Crystal, Space group, Case, Theory, Remark, Result
Pd2Cu2Sn, C2/m, -, HSE06 hybrid DFT, -, calculated energy gap 0.00 eV
KHSe, P2_1/m, -, HSE06 hybrid DFT, doubtful: it relaxed to a cell whose proportions differ from the given one's by over 8%, softest optical mode frequency at q = 0 (negative if unstable) 39.51 cm^-1
AgAlSTe, C2, C2 site ordering, PBEsol+D3(BJ), doubtful: it includes the strain energy of another functional's geometry, energy per atom referenced to the I212121 atomic arrangement 4.287 meV atom⁻¹
Y6ScInN8, C2/m, +1% biaxial strain in the (001) plane, r2SCAN meta-GGA, -, cell volume per atom 14.2 Å3/atom
Co4RhNiAl6, Imm2, -0.5% [001] uniaxial strain, r2SCAN meta-GGA, -, net magnetic moment μ 0.19 μ_B/atom
Pd6CoAl2, Fmmm, -, rMS-RPBEl, -, calculated energy gap 0.00 eV
Cd2BeS2Se, Imm2, -, DFT (PBEsol), -, hole effective mass mh* harmonically averaged over directions 0.326 m_0; shear modulus (VRH average) 24.81 GPa; isotropic Young's modulus in the Voigt–Reuss–Hill (VRH) scheme 66.19 GPa; Poisson's ratio (Voigt–Reuss–Hill average) 0.334; longitudinal wave velocity of the polycrystalline aggregate 4.552 km/s
Rh5Fe, P4/mmm, at 5 gigapascals, optB88-vdW, not the ground state, net magnetic moment μ 0.39 μ_B/atom
C6H10ClNPbS2, P-1, -, vdW-DF3-opt1, -, effective mass of electrons 1.52 m_0
HfTaMo2Ge2, P4mm, -, r2SCAN meta-GGA, -, ρ_calc 11.56 g cm⁻³; average distance from each atom to its closest neighbor 2.670 Å; lattice parameter a 3.735 Å; cell parameter along the c axis 7.172 Å; average nearest-neighbor distance at the 8-coordinate Mo site 2.674 Å
Ti2Nb2WRu3, P4mm, "P4mm-type order, 17% pairs of dissimilar atoms", r2SCAN meta-GGA, -, electronic density of states near the Fermi level (within about 0.4 eV) 0.570 states/eV per atom
PbMoF6, P312, "+3% uniaxial deformation along [0001], cell otherwise fixed", DFT-LDA, -, net magnetic moment μ 0.25 μ_B/atom
Ga2S2Te, I41md, +0.5% uniaxial strain along [100], DSH, -, calculated minimum direct energy gap 3.602 eV
D019 Ti3In, -, +0.5% [1-100] uniaxial strain, DFT (PBEsol), -, electronic density of states near the Fermi level (within about 0.2 eV) 0.992 states/eV per atom; strain energy per atom 0.015 meV atom⁻¹; uniaxial stress (tension positive) 0.640 GPa
RuCuAl3, I4mm, -, WC, -, cell volume per atom 13.5 Å3/atom
Mg2MnN3, P-1, -, WC, doubtful: it includes the strain energy of another functional's geometry, E_f -0.77 eV per atom
Cu2InAlSSe3, P1, -, PET-OMAD-S (machine-learned potential), without LO-TO splitting, top zone-centre optical mode 395 cm^-1
Sc5PdGe4, P4/mmm, -, DFT (PBEsol), -, bulk modulus B0 93 GPa
TaVSi6C8, Pm, +3% [100] uniaxial strain, DFT (PBEsol), -, electronic density of states near the Fermi level (within about 0.4 eV) 0.239 states/eV per atom; maximum local spin moment 0.000 Bohr magnetons; strain energy per atom 10.87 meV atom⁻¹; uniaxial stress (tension positive) 11.12 GPa
Pt2AgAuGa4, Pm, "+2% biaxial strain in the (010) plane, other dimensions held", DFT (PBEsol), doubtful, strain energy per atom 11.39 meV atom⁻¹
MgTiS3, C2/c, with the lattice vectors of MgSiS3, r²SCAN0, -, calculated energy gap 3.16 eV
Ca2IrAlO6, C2/m, -, OFR2, -, net magnetic moment μ 0.14 μ_B/atom
TiSiO4, Cmmm, -, B1WC, -, calculated minimum direct energy gap 2.579 eV
FePt2Co6, C2/m, -, HSE06 hybrid DFT, -, net magnetic moment μ 1.73 μ_B/atom